According to GFN1-xTB (tight binding), Ni2PtSi4 (space group R-3m) has a bulk modulus of 85 GPa.
According to SevenNet-l3i5 (machine-learned potential), CoRhRu2 (space group P2/m) has a bulk modulus of 243 GPa.
At the PET-OMat-S (machine-learned potential) level, Pt2TiGe3 (space group Pm) shows a bulk modulus of 101 GPa.
According to HSE06, InCo2Ge2 (space group P-3m1) has a bulk modulus of 135 GPa.
According to PET-MAD-S 1.6 (machine-learned potential), ordered BaSr0.5Ca0.5BiBr (space group R3m) has a bulk modulus of 26 GPa.
According to PET-OMAD-S (machine-learned potential), ordered Ga2CS0.5Se0.5 (space group I-4) has a bulk modulus of 101 GPa.
At the PBEsol level, Zn3FeTa2 (space group R-3m) (remark: not the ground state) shows a bulk modulus of 174 GPa.
At the r2SCAN+D3(BJ) level, VMoS2Se2 (space group P-6m2) shows a bulk modulus of 49 GPa.